{"formula": "the gas-phase dissociation GaHFCl → GaHCl + F", "xc": "CCSD(T)//ωB97X-D3(BJ)", "remark": "not checked against measurements", "bond strength (BDE, 0 K) [eV]": 5.53}
{"formula": "wurtzite GaN", "sg": "P63mc", "case": "Si on Ga's site next to interstitial N, charge 0, Cs symmetry, local vibrational mode: the 2nd highest of 11", "xc": "PBEsol at r2SCAN's lattice", "harmonic wavenumber [cm^-1]": 946}
{"formula": "a-InGaZnO (In:Ga:Zn = 1:3:2)", "case": "Zn atom (bonded to 4 O; 2.92 Å from the defect) at interstitial H (charge -1; as H on metal; nearest metals In at 1.8 Å, Ga at 2.7 Å, Ga at 2.7 Å, Zn at 2.8 Å and Zn at 2.9 Å)", "xc": "HSE06 on r2SCAN geometries", "remark": "such values missed their lab check; a learned potential made the glass; usually not the lowest form at this charge", "⁶⁷Zn quadrupole coupling C_Q (eQV_zz/h) [MHz]": 20.4}
{"formula": "a-Al₂O₃ slab with 7.2 surface OH per nm²", "case": "reaction O-H* + MoOCl4 → O-MoOCl3* + HCl at a full inhibitor layer of acetylacetone (enol) (bound by Hacac + OH* → C5H7O2* + H2O; 3.6 per nm²), less one molecule per cell,, lateral cell area: 1.11 nm²", "xc": "rev-vdW-DF2//r2SCAN+rVV10", "remark": "not checked against measurements; from a constrained structure, not a true saddle; one patch of a glass that a learned potential made; the slab has a lower form", "ΔE_TS (vs. separated reactants) [eV]": -0.33, "activation energy E_a referenced to the adsorbed state [eV]": 0.33, "transition-state destabilization by the inhibitor (positive if raised), inhibited minus uninhibited surface at their respective best sites [eV]": 0.66}
{"formula": "neutral B atom interacting with a neutral Pd atom in vacuum", "case": "lowest electronic state found, relative to the separated-atom limit", "xc": "scalar-relativistic MP2", "remark": "not checked against measurements", "interaction energy at a separation of 0.4 Å [eV]": 901.0, "interaction energy at a separation of 0.45 Å [eV]": 652.8, "interaction energy at a separation of 0.5 Å [eV]": 485.6, "interaction energy at a separation of 0.6 Å [eV]": 282.0, "interaction energy at a separation of 0.8 Å [eV]": 92.31, "interaction energy at a separation of 0.9 Å [eV]": 51.27}
{"formula": "first intermediate of Ga–As bond scission in Ga(OH)₂(H₂O)-AsH₂ (GaAs cluster model) by HBr in water", "case": "3 further explicit waters, etchant at 1 mol/L, its parts already together, a path on which the metal first binds the new group; at this point: with the bond whole and a new group other than water on the metal", "xc": "ωB97M-V/SMD//B3LYP-D4", "WBI of the Ga–As bond to the leaving group": 0.97, "partial charge on the central Ga from IAO population analysis [e]": 0.85, "IAO charge on the leaving As [e]": -0.10, "Wiberg bond order of the new Ga–Br bond": 0.84}
{"formula": "amorphous InGaZnO4 (cooled at 3 K/ps)", "case": "O atom (bonded to 2 Ga and 1 Zn; 2.94 Å from the defect) at interstitial H (charge +1; as a hydroxyl; nearest metals Ga at 2.3 Å, Zn at 2.4 Å, Zn at 2.5 Å, Ga at 2.6 Å and Zn at 3.2 Å)", "xc": "LAK on r2SCAN geometries", "remark": "such values missed their lab check; a learned potential made the glass", "nuclear quadrupole coupling constant C_Q of ¹⁷O [MHz]": 4.37}
{"formula": "Ge(OH)₃–NH₂ molecule in water", "case": "prior to attack on the bond marked by the dash", "xc": "B3LYP-D4/C-PCM", "distance between the central Ge and the leaving N [Å]": 1.811}
{"formula": "gas-phase dissociation GaMe(iBu) → GaMe + iBu", "xc": "r2SCAN-D4//ωB97X-D3(BJ)", "remark": "not checked against measurements", "bond strength (BDE, 0 K) [eV]": 1.29}
{"formula": "H adatom on the Ru(0001) surface with an initial CH₃ areal density of 6.9 nm⁻²", "case": "simulation cell of 1.02 nm² in the surface plane", "xc": "RPBE//rev-vdW-DF2", "remark": "the same calculation in rev-vdW-DF2 missed its lab check on clean surfaces", "reaction energy of formation from gaseous H₂ [eV]": -0.20, "shift in adsorption energy vs. the clean surface (positive if weaker) [eV]": 0.27}
{"formula": "gas-phase reaction BiH2(NHtBu) → BiH2 + NHtBu", "xc": "a collision-limit estimate on ωB97M(2)//PBE0-D3(BJ)", "remark": "not checked against measurements", "log10 of an upper bound on the high-pressure rate constant in s⁻¹ at 200 °C": -2.9, "log10 of an upper bound on the high-pressure rate constant in s⁻¹ at 300 °C": 0.9, "log10 of an upper bound on the high-pressure rate constant in s⁻¹ at 400 °C": 3.5}
{"formula": "reaction 3 [AlCl3]2(g) + 1/2 [ScBr3]2(g) + 6 H2(g) → Al3Sc(s) + 3 AlBrCl2(g) + 12 HCl(g)", "xc": "optB88-vdW//rev-vdW-DF2", "remark": "this method missed its lab check, putting depositions too far uphill", "reaction energy (electronic) [eV]": 17.40, "Gibbs free energy of reaction at 200 °C and 1 bar partial pressure of each gas [eV]": 13.23, "Gibbs free energy of reaction at 300 °C and 1 bar partial pressure of each gas [eV]": 12.39, "Gibbs free energy of reaction at 400 °C and 1 bar partial pressure of each gas [eV]": 11.57}
{"formula": "fluorine-doped R3m InGaZnO₄ with a dopant concentration of 3.1×10²¹ cm⁻³ (6.25% of the oxygen sites)", "case": "crystal with Ga and Zn in separate layers, periodic array of neutral dopants, site beside 1 Ga and 3 Zn, at the undoped r2SCAN lattice, site symmetry 3m, no spin-orbit coupling", "xc": "HSE06 on r2SCAN geometries", "remark": "this method missed its lab check; another form is close in energy, and other methods may prefer it", "optical effective mass for E ∥ c (pure host, rigid bands, equal electron count) [m₀]": 1.05, "free-carrier optical mass for light polarized perpendicular to c (rigid-band host, equal electron concentration) [m₀]": 0.532}
{"formula": "gas-phase dissociative electron attachment e⁻ + ZnCl2(NHMe2) → ZnCl(NHMe2) + Cl⁻", "xc": "B2GP-PLYP-D3(BJ)//ωB97X-D3(BJ)", "remark": "not checked against measurements", "0 K thermochemical limit for the reaction [eV]": 1.12}
{"formula": "H⁺ fragment ion production via e⁻ + MoHCl → MoCl + H⁺ + 2e⁻ in the gas phase", "xc": "PBE0-D3(BJ)//ωB97X-D3(BJ)", "remark": "not checked against measurements", "0 K thermochemical limit for the reaction [eV]": 16.00}
{"formula": "gaseous ethylmethylamine (HNEtMe)", "case": "C atom (bonded to 2 H, N and C), isolated gas-phase molecule", "xc": "r2SCAN on r2SCAN+rVV10 geometries", "ground-state QTAIM charge of C [e]": 0.43, "q_Bader(C) with the core hole (hole charge included) [e]": -0.73}
{"formula": "(20-25) twin interface in MoP (WC type)", "xc": "RPBE", "remark": "not checked against measurements; a lower structure may exist; may depend on the cell's size", "separation energy [J/m^2]": 2.80}
{"formula": "the second transition state in the aqueous cleavage of the Al-O bond of Al(OH)2(H2O)-OAl(OH)2(H2O) (a cluster model of Al2O3) by acetic acid", "case": "3 further explicit waters, etchant at 1 mol/L, a path on which the metal first binds the new group; at this point: Al-O breaks", "xc": "ωB97M-V/SMD//B3LYP-D4", "WBI of the Al–O bond to the leaving group": 0.14, "partial charge on the central Al from IAO population analysis [e]": 1.55, "IAO charge on the leaving O [e]": -0.92}
{"formula": "La (free atom, neutral)", "case": "most stable of the spin-unrestricted solutions obtained", "xc": "scalar-relativistic LDA", "net number of unpaired spins": 1}
{"formula": "α-quartz SiO2", "sg": "P3221", "case": "Sn on Si's site, net spin 0 μB at charge 0 and 1 μB at charge -1", "xc": "r2SCAN + one-dimensional multiphonon theory with HSE06 coupling", "remark": "the same atoms are lower as another defect; one vibration describes it poorly; near or past the s-wave limit, so it only shows fast capture; such values missed their lab check badly, and real capture can be far faster", "σ_n (direct multiphonon, 300 K, q = 0) [cm²]": 6.8e-13}
{"formula": "ZrO₂ with the monoclinic P21/c structure, Yb acceptors on 12.5% of the cation sublattice, O-site vacancies (3.12%) providing charge compensation", "case": "zero stress, one Zr₂₈Yb₄O₆₂ special quasirandom structure (SQS)", "xc": "LDA", "remark": "not checked against measurements; 4f levels left out", "calculated electronic band gap (counting any defect levels) [eV]": 3.38}
{"formula": "gaseous Mo(iPrCp)2H⁺", "case": "singlet, rearranged, cation of: hydridobis(isopropylcyclopentadienyl)molybdenum", "xc": "ωB97X-D3(BJ)", "remark": "a ground state's spin is unsure", "zero-point vibrational energy [eV]": 9.565}
{"formula": "Mg on Si's site in a stack of amorphous SiO₂ between Ru(0001) electrodes with 1.1 more O per nm²", "case": "2.8 Å from the outer electrode plane, interface 1, nearest neighbours 4 O, 10.5×10¹³ per cm²", "xc": "r2SCAN", "remark": "one site in one model; another form of the defect shifts it differently; only its sign was checked against measurements", "shift in electron barrier height (positive if the EWF increases) [eV]": 1.32}
{"formula": "diamond cubic silicon", "case": "interstitial Ge, total magnetic moment 1 μB for q = +1 and 0 μB for q = 0, metastable configuration at q = +1", "xc": "HISS", "remark": "one charge is never the lowest (negative U); such values missed their lab check", "photoluminescence linewidth at 0 K for recombination of a conduction-band electron with the defect in charge state +1 [eV]": 0.13, "emission FWHM at 0 K for hole capture in charge state 0 [eV]": 0.12}
{"formula": "a shorted capacitor of wurtzite Al0.67Sc0.33N (0001) between Pt(111) electrodes", "case": "8 cation planes thick, ordered alloy with zigzag chains of the rarer cation, at -1% biaxial strain, fcc Pt strained to fit the film, abrupt single-domain model, planes counted from the interface that the polarization points away from", "xc": "r2SCAN+rVV10", "remark": "not checked against measurements", "cation–anion polar displacement along the film normal in cation plane 7 [Å]": 0.54, "cation–anion polar displacement along the film normal in cation plane 8 [Å]": 0.60}
{"formula": "the gas-phase ion-pair formation e⁻ + Sr(allyl) → Sr⁺ + allyl⁻ + e⁻", "xc": "B2GP-PLYP-D3(BJ)//ωB97X-D3(BJ)", "remark": "not checked against measurements", "0 K thermochemical limit for the reaction [eV]": 6.74}
{"formula": "wurtzite AlN", "sg": "P63mc", "case": "C on Al's site, in its lowest form at each charge", "xc": "HSE06", "remark": "not checked against measurements", "E(0/-1) - E_VBM [eV]": 4.02, "dε(0/-1)/dP, referenced to the VBM [meV/GPa]": 7, "pressure coefficient of the energy separation from the (0/-1) level up to the CBM [meV/GPa]": 37}
{"formula": "vapor-phase ligand metathesis of MoOCl₄ with AlH(CH₃)₂ giving MoH(O)Cl₃ and Al(CH₃)₂Cl", "xc": "transition-state theory with Eckart tunneling on PW6B95-D3(BJ)//ωB97X-D3(BJ)", "remark": "not checked against measurements; in ωB97M-V at 300 °C it's limited by collisions, so only an upper bound; a lower saddle may exist; overstated, as the saddle lies below the reactants", "log10 of the bimolecular rate constant in cm³/(molecule·s) at 100 °C (high-pressure limit)": -9.5, "log10 of the bimolecular rate constant in cm³/(molecule·s) at 200 °C (high-pressure limit)": -9.4, "log10 of the bimolecular rate constant in cm³/(molecule·s) at 300 °C (high-pressure limit)": -9.4, "log10 of the bimolecular rate constant in cm³/(molecule·s) at 400 °C (high-pressure limit)": -9.4}
{"formula": "the reaction BHBr* → BBr* + H* on W(110)", "xc": "rev-vdW-DF2", "remark": "this method missed its lab check", "activation energy (E_a) relative to the adsorbed reactant state [eV]": 0.30}
{"formula": "a-InGaZnO (In:Ga:Zn = 2:3:1)", "case": "O atom (bonded to 3 In at 2.08 to 2.14 Å), non-defective cell, melt-quench realization 1", "xc": "HSE06 on r2SCAN geometries", "remark": "such values missed their lab check; a learned potential made the glass", "nuclear quadrupole coupling constant C_Q of ¹⁷O [MHz]": 3.42}
{"formula": "TiSi₂ (titanium disilicide)", "sg": "Fddd, No. 70", "case": "C bound to the Ti vacancy, C coordination: 4 Si, incl. E_f(V_Ti) vs. elemental Ti, C source: CH₄, H₂ released", "xc": "r2SCAN", "remark": "not checked against measurements", "energy of solution ΔE_sol (ZPE not included) [eV]": 6.88, "ZPE-corrected solution energy [eV]": 6.30}
{"formula": "thermal ALD of CoSi2 on Si-terminated CoSi2(111) from CoCp(CO)2, then Si2Cl6, then H2", "case": "doses: 10 Pa for 2 s then 100 Pa for 10 s then 100 Pa for 10 s, with 5 s purges", "xc": "a mean-field microkinetic model on optB88-vdW//rev-vdW-DF2 (worse than guessing on published processes)", "remark": "this model missed its lab check; growth from the precursor alone may be false; the model has no sink for the precursor's carbon, so any that stays limits growth; no growth of CoSi2, with solid C favoured; that may be false, as this functional puts deposition too far uphill", "net GPC (Co, 100 °C) [atoms/nm²]": 0.00, "net GPC (Si, 100 °C) [atoms/nm²]": 0.00, "net GPC (Co, 200 °C) [atoms/nm²]": 0.025, "net GPC (Si, 200 °C) [atoms/nm²]": 0.025}